First-principles data

GeC₂O₆ [#21]; revPBE+D3(BJ); mean electron mass 0.74 electron masses
ZrWSi₂ [#26], (010) surface, t_film = 10.0 Å; optB88-vdW; work function 3.78 eV
MoGeSi [#107], (110) surface, t_film = 6.8 Å; LDA; mean distance to the nearest neighbour 2.553 Å; distance between the film's outermost nuclei 4.818 Å; shortest distance between two atoms 2.497 Å
ordered Zr₀.₅Ti₀.₅O₂ [#31], (100) surface, t_film = 7.8 Å; PW91; ionization potential 7.40 eV
pseudocubic In₂CdSe₄, neutral interstitial F, 28-atom cell, μi = μi(pure element); r2SCAN (remark: doubtful: it includes the strain energy of another functional's geometry); defect formation energy -1.63 eV
CuPt-ordered InP₀.₅As₀.₅ [#160], (112̄0) surface, t_film = 8.5 Å; SCAN; electron affinity 3.97 eV
Sb2Se2Te [R-3m], neutral Te vacancy, 35-atom cell, from the pure elements; PBE+D3(BJ); defect formation energy 1.85 eV
HgBa [#221], neutral Hg self-interstitial, simulation box of 32 atoms; PBEsol; largest shift of a host atom 0.639 Å